According to r2SCAN on r2SCAN+rVV10 geometries, a surface O atom (bonded to H and Si, and to Hf of the adsorbate; level with the adsorbate-free surface's top heavy atom; one of 2 alike) beside the adsorbed product of the step O-H* + HfCl4 → O-HfCl3* + HCl on 4H-SiC(0001) surface with one OH bonded to each topmost Si atom (at a coverage of 1.02/nm²) (remark: an idealized termination; the product may have lower forms) has a ground-state partial charge on O from Bader analysis of -1.49 e, a Bader charge of O with the core hole (hole charge included) of -0.91 e and a range (max − min) of O 1s shifts over like atoms in the initial-state approximation of 0.15 eV.
According to r2SCAN+rVV10, the etch step F2(g) → F (on a further H) + F (on a further Si), with the surface's Si-H parted, which frees HF (the first reaction of F2 near the Si-H end group's bond of (*Si)3SiH) on Si(111) with one H on each top Si atom (A = 1.15 nm² per surface cell) has a zero-point contribution to the reaction energy, referenced to the separated reactants and taken to the product of 0.06 eV.
At the transition-state theory on r2SCAN+rVV10 level, the reaction C4H12NOSi* + H2O → C4H13NOSi + OH* at a full inhibitor layer of bis(dimethylamino)dimethylsilane (bound by SiMe2(NMe2)2 + H* → SiC4H12N* + C2H7N; 3.1 per nm²) on amorphous Ta2O5 with 4.7 OH per nm² (1.27 nm² cell, gas at 10 Pa) (remark: this method missed its lab check on layers' densities and losses; a lower path may exist; one patch of a glass that a learned potential made; the products lie above the transition state; the slab has a lower form) shows an Arrhenius activation energy at 250 °C, relative to the adsorbed state of 0.76 eV, a log10 of the attempt frequency for reaction from the adsorbed state in s⁻¹ at 250 °C of 12.8, a lg(k/s⁻¹) for the reaction starting from the adsorbed state, 250 °C of 5.5 and a log10 of the reaction probability per impingement at T = 250 °C of -7.8.
According to r2SCAN-D4/SMD//B3LYP-D4, the aqueous cleavage of the Ge-Ge bond of Ge(GeH3)(OH)2-GeH3 (a cluster model of germanium) by acid hydrolysis with H3O⁺ (plus 3 explicit H2O, etchant conc. 1 M, proceeding associatively on a path other than the lowest found) (remark: this method missed its lab check; probably too high, as the hydronium must stay beside the bond; ωB97M-V's barriers for Ge and SiGe are far above those from measured etch rates) has an activation free energy at 25 °C (largest rise from the reactants or any earlier minimum) of 166.7 kJ/mol.
At the ωB97M-V//PBE0-D3(BJ) level, the gas-phase reaction SiMe3(NC4H8) + NH3 → SiMe2(NH2)(NC4H8) + CH4 (NC4H8: pyrrolidino) (remark: not checked against measurements; the barrier from the reactants' complex may be much higher) shows a HTS − ΣH(separated reactants) at 298 K, one step of 205.4 kJ/mol, a single-step Gibbs energy of the transition state relative to separated reactants at 298 K and 1 bar of 253 kJ/mol, a single-step Gibbs energy of the transition state relative to separated reactants at 500 K and 1 bar of 286 kJ/mol and a single-step Gibbs energy of the transition state relative to separated reactants at 700 K and 1 bar of 318 kJ/mol.
At the PBEsol ΔSCF on r2SCAN+rVV10 geometries level, a surface O atom (bonded to H and Al, and to Si of the adsorbate; donating an H bond to O; 0.3 Å above the adsorbate-free surface's top heavy atom) beside intact adsorbed SiCl2 on hydroxyl-covered (0001) face of alpha-Al₂O₃ bearing 15.3 bridged OH groups per square nanometre (at a coverage of 0.73/nm²) (remark: its lab check passed, but had no case like this) shows an O 1s BE (vs. E_vac of the adsorbate-free surface, one-point calibration to experiment) of 536.51 eV and an O 1s binding energy shift relative to the substrate peak of 2.17 eV.
According to B2GP-PLYP-D3(BJ)//ωB97X-D3(BJ), the gas-phase dissociative electron attachment e⁻ + AlPhCl2 → AlPhCl⁻ + Cl (remark: not checked against measurements) has a thermochemical threshold Eth(0 K) of 3.38 eV.
According to DFT (PBEsol), monoclinic (P21/c) Hf0.5Zr0.5O2 with Y on 3.12% of the cation sites, Gd on 3.12% of the cation sites and compensating vacancies on 1.56% of the O sites (stress-free, one quasi-random Hf15Zr15YGdO63 cell) (remark: not checked against measurements) has a shortest cell edge in the pseudocubic setting of 5.149 Å, an intermediate edge length of the pseudocubic cell of 5.201 Å and a longest edge of the pseudocubic cell of 5.311 Å.
At the DD-r2SCAN level, a S_{O} center in monoclinic ZrO₂ (space group P2₁/c) (3-coordinate O site, mean O–Zr bond length 2.09 Å, spin-only moments 0 μB (charge +2) and 1 μB (charge +1)) (remark: it has rearranged away from the named sites; a lower electronic state was found; one charge is never the lowest (negative U); such values missed their lab check) shows a Franck–Condon shift dFC in charge state +2, from the geometry of charge state +1 of 2.49 eV, a Huang–Rhys factor on the q = +2 potential energy surface, starting from the q = +1 structure of 42, an effective phonon frequency ħΩ for charge state +2 in the +2/+1 configuration coordinate diagram of 58 meV, a Franck–Condon shift dFC in charge state +1, from the geometry of charge state +2 of 2.12 eV, a Huang–Rhys factor on the q = +1 potential energy surface, starting from the q = +2 structure of 66 and an effective phonon frequency ħΩ for charge state +1 in the +2/+1 configuration coordinate diagram of 29 meV.
At the HSE06 hybrid DFT level, monoclinic HfO₂ of space group P21/c doped with Gd (6.25% of cation sites) and Sc (6.25% of cation sites), compensated by vacancies on 3.12% of O sites (cell and ions relaxed to zero stress, single Hf₂₈Gd₂Sc₂O₆₂ SQS cell) (remark: not checked against measurements) shows an average high-frequency dielectric constant ε∞ of 4.18.
According to r2SCAN+rVV10//rev-vdW-DF2, CH₃O/Mo(321) (remark: the same calculation in rev-vdW-DF2 missed its lab check) has a ΔEf (vs. CH₄(g), H₂O(g), H₂(g)) of -0.89 eV.
According to ωB97X-D3(BJ), gaseous Ca(O2CH)2⁺ (doublet, rearranged, cation of: bis(formato)calcium) has a minimum Ca-O distance of 2.200 Å.
At the B2GP-PLYP-D3(BJ)//ωB97X-D3(BJ) level, the gas-phase dissociative electron attachment e⁻ + IrMe2 → IrMe⁻ + CH3 (remark: not checked against measurements; spin-contaminated) shows a thermochemical threshold Eth(0 K) of 1.60 eV.
At the PBE0-D3(BJ)//ωB97X-D3(BJ) level, electron-impact ion-pair formation from gas-phase Si₂HCl₅ giving SiHCl₂SiCl₂⁺ and Cl⁻ (parent molecule: pentachlorodisilane) (remark: not checked against measurements) shows a thermochemical threshold Eth(0 K) of 8.51 eV.
According to r2SCAN-D4//ωB97X-D3(BJ), the reaction of SiF₄ with HCl to form SiClF₃ and HF in the gas phase (remark: the same calculation in ωB97M-V missed its lab check on activation energies) has a H(TS) − H(separated reactants) at 298 K on the singlet (S = 0) surface of 138.9 kJ/mol.
At the optB88-vdW//rev-vdW-DF2 level, an adlayer of TiCp on Al-terminated Al3Ti(110) (lateral cell area: 1.87 nm²) (remark: not checked against measurements) shows a ΔEf per adsorbate at 0.5 nm^-2 vs. Ti(s), CH₄(g), H₂(g), mean of 3.90 eV, a ΔEf per adsorbate at 1.1 nm^-2 vs. Ti(s), CH₄(g), H₂(g), mean of 3.87 eV, a ΔEf per adsorbate at 2.1 nm^-2 vs. Ti(s), CH₄(g), H₂(g), mean of 3.87 eV, a ΔEf per adsorbate at 2.7 nm^-2 vs. Ti(s), CH₄(g), H₂(g), mean of 3.95 eV and a ΔEf per adsorbate at 3.2 nm^-2 vs. Ti(s), CH₄(g), H₂(g), mean of 4.01 eV.